First-principles data

## MgZnSi₂Sb₂As₂ (#5)
PET-OMAD-S (machine-learned potential) results
V/N: 25.3 Å³/atom